Simulation summary

At the GW (G0W0 from r2SCAN) level, Rb2NaRhF6 (Fm-3m) shows a computed energy gap of 6.3 eV.
According to r2SCAN+rVV10, HfHSeI (R3m) has a mean Bader charge on hafnium atoms of 2.02 e, a mean Bader charge on hydrogen atoms of -0.58 e, a mean Bader charge on selenium atoms of -0.95 e and a mean Bader charge on iodine atoms of -0.49 e.
According to r2SCAN, Sc$_{3}$PtGaAl$_{2}$Ge$_{2}$ (Amm2) has a C11 of 210 GPa, a C12 of 73.1 GPa, a C13 of 76.2 GPa, a C22 of 188 GPa, a C23 of 66.0 GPa and a C33 of 179 GPa.
At the r2SCAN shifted to the HSE06 gap level, Li$_{2}$PaCl$_{6}$ (P4$_{2}$/mnm) shows a photon energy at which the direct absorption coefficient reaches 1 μm⁻¹ of 3.47 eV, a computed offset of the absorption onset above the band gap of 0.05 eV, a photon energy at which the direct absorption coefficient reaches 10 μm⁻¹ of 6.54 eV, a 589 nm absorption coefficient due to k-conserving transitions of 0.00 per μm and a photovoltaic efficiency limit of a 0.5 μm film from direct optical transitions of 0.4 %.
At the r2SCAN level, Nb$_{2}$InC (niobium indium carbide) (R3m) shows an optical absorption per unit volume of a small spherical particle in water between 400 and 700 nm of 12 μm²/μm³ and an optical absorption per unit volume of a small spherical particle in water between 700 and 1350 nm of 4.7 μm²/μm³.
According to r2SCAN+rVV10, Ba$_{2}$Cu$_{2}$HfSe$_{5}$ (C2/m) has a shear elastic modulus of 28.6 GPa, a tensile modulus of 72.8 GPa, a Poisson ratio of 0.27, a D$_{calc}$ of 6.58 g cm⁻³, an inverse volume compressibility of 53.1 GPa and a universal anisotropy index A^U of 0.58.
According to r2SCAN+rVV10 shifted to the HSE06 gap, (CH$_{3}$NH$_{3}$)$_{2}$KRuBr$_{6}$ (P$\bar{3}$m1) has a refractive index for 589 nm light polarised normal to the c axis of 2.19 and a RI at 589 nm (along c) of 1.88.
At the r2SCAN level, Co$_{2}$RhPd (P4/mmm) shows a mean Bader charge on cobalt atoms of 0.40 e, a mean Bader charge on rhodium atoms of -0.40 e and a mean Bader charge on palladium atoms of -0.40 e.
According to r2SCAN, LaGe (lanthanum monogermanide) (Cmcm) has a mean imaginary part of the interband dielectric function from 800 to 2500 nm of 21.
At the r2SCAN + spin-orbit coupling level, CsRbNiH$_{6}$ (P3m1) shows a spin splitting ΔE$_{VB}$ of 7 meV and a SOC-induced conduction-band spin splitting of 0.00 meV.
At the r2SCAN level, Sc$_{4}$Rh$_{5}$Ga (P4/mmm) shows a nearest-neighbour Rh–Ga distance of 2.66 Å and a nearest-neighbour Sc–Rh distance of 2.76 Å.
According to r2SCAN, LaNi$_{3}$Ge$_{2}$ (P6$_{3}$/mmc) has a reflectance at a wavelength of 450 nm of 48 %, a reflectance at a wavelength of 550 nm of 47 %, a reflectance at a wavelength of 633 nm of 51 % and a reflectance at a wavelength of 650 nm of 51 %.